Simulation summary

HSE06 on r2SCAN geometries predicts that an O atom (bonded to 1 In and 2 Ga at 1.83 to 2.23 Å) in InGaZnO4 in a low-density amorphous state at 5.53 g/cm³ (quenched structure 8, no defects) (remark: such values missed their lab check; a learned potential made the glass) has a ¹⁷O quadrupolar coupling constant C_Q of 5.93 MHz.
harmonic transition-state theory on optB88-vdW//rev-vdW-DF2 predicts that the conversion of Ta(CH3O)2(NH)* to Ta(CH3OH)(CH3O)N* on N-terminated ε-TaN(10-11) (remark: the same calculation in rev-vdW-DF2 missed its lab check on barriers) has a log10(k1/s⁻¹), forward step, T = 200 °C of -6.7, a log10(k1/s⁻¹), forward step, T = 300 °C of -3.3, a log10(k1/s⁻¹), forward step, T = 400 °C of -0.9 and a log10 of the reverse rate coefficient in s⁻¹ at 300 °C of 9.1.